Computed values

Q: What does r²SCAN give for intermetallic LaAg5Al7 [Imm2]?
A: The optical reflectivity R at 450 nm is 65 %, the optical reflectivity R at 550 nm is 63 %, the optical reflectivity R at 633 nm is 64 % and the optical reflectivity R at 650 nm is 64 %.

Task: estimate the r²SCAN result for intermetallic IrPdCuSn [F-43m].
Answer: optical reflectivity R at 450 nm 42 %, optical reflectivity R at 550 nm 53 %, optical reflectivity R at 633 nm 53 % and optical reflectivity R at 650 nm 55 %

Q: What does r²SCAN give for the yttrium cobalt antimonide YCo2Sb2 [P4/nmm]?
A: The optical reflectivity R at 450 nm is 42 %, the optical reflectivity R at 550 nm is 42 %, the optical reflectivity R at 633 nm is 46 % and the optical reflectivity R at 650 nm is 46 %.

Q: What does r²SCAN give for Ir [R-3m]?
A: The optical reflectivity R at 450 nm is 75 %, the optical reflectivity R at 550 nm is 73 %, the optical reflectivity R at 633 nm is 74 % and the optical reflectivity R at 650 nm is 74 %.

Q: What does r²SCAN give for intermetallic Hf3ZrMn2 [P4/mmm]?
A: The optical reflectivity R at 450 nm is 52 %, the optical reflectivity R at 550 nm is 55 %, the optical reflectivity R at 633 nm is 59 % and the optical reflectivity R at 650 nm is 60 %.

Task: estimate the r2SCAN+rVV10 result for the lanthanum yttrium arsenide LaY2As3 [Immm].
Answer: optical reflectivity R at 450 nm 35 %, optical reflectivity R at 550 nm 34 %, optical reflectivity R at 633 nm 36 % and optical reflectivity R at 650 nm 36 %

Task: estimate the r²SCAN result for rock-salt SnS [Fm-3m].
Answer: optical reflectivity R at 450 nm 58 %, optical reflectivity R at 550 nm 56 %, optical reflectivity R at 633 nm 52 % and optical reflectivity R at 650 nm 52 %

Task: estimate the r²SCAN result for intermetallic BaAu3In3 [Pmmn].
Answer: optical reflectivity R at 450 nm 59 %, optical reflectivity R at 550 nm 57 %, optical reflectivity R at 633 nm 63 % and optical reflectivity R at 650 nm 66 %

Task: estimate the r²SCAN result for the scandium molybdenum boride ScMoB2 [Amm2].
Answer: optical reflectivity R at 450 nm 44 %, optical reflectivity R at 550 nm 45 %, optical reflectivity R at 633 nm 48 % and optical reflectivity R at 650 nm 49 %

Q: What does r²SCAN give for Mg3Ni20B6 [Fm-3m]?
A: The optical reflectivity R at 450 nm is 45 %, the optical reflectivity R at 550 nm is 57 %, the optical reflectivity R at 633 nm is 63 % and the optical reflectivity R at 650 nm is 64 %.

Task: estimate the r²SCAN result for the titanium copper arsenide Ti2CuAs3 [P-4m2].
Answer: optical reflectivity R at 450 nm 52 %, optical reflectivity R at 550 nm 46 %, optical reflectivity R at 633 nm 49 % and optical reflectivity R at 650 nm 49 %

Q: What does r²SCAN give for the strontium zirconium nitride SrZr3N4 [R-3m]?
A: The optical reflectivity R at 450 nm is 14 %, the optical reflectivity R at 550 nm is 26 %, the optical reflectivity R at 633 nm is 74 % and the optical reflectivity R at 650 nm is 76 %.

Task: estimate the r²SCAN result for intermetallic Cu2Au2Zn7 [C2/m].
Answer: optical reflectivity R at 450 nm 69 %, optical reflectivity R at 550 nm 66 %, optical reflectivity R at 633 nm 68 % and optical reflectivity R at 650 nm 68 %

Q: What does r²SCAN give for intermetallic Li3Au4Al [I4/mmm]?
A: The optical reflectivity R at 450 nm is 78 %, the optical reflectivity R at 550 nm is 79 %, the optical reflectivity R at 633 nm is 80 % and the optical reflectivity R at 650 nm is 80 %.

Task: estimate the r²SCAN result for intermetallic Sc3ZrAl2 [P4/mmm].
Answer: optical reflectivity R at 450 nm 55 %, optical reflectivity R at 550 nm 56 %, optical reflectivity R at 633 nm 57 % and optical reflectivity R at 650 nm 57 %

Q: What does r²SCAN give for the scandium nickel silicide ScNi2Si2 [I4/mmm]?
A: The optical reflectivity R at 450 nm is 39 %, the optical reflectivity R at 550 nm is 39 %, the optical reflectivity R at 633 nm is 48 % and the optical reflectivity R at 650 nm is 51 %.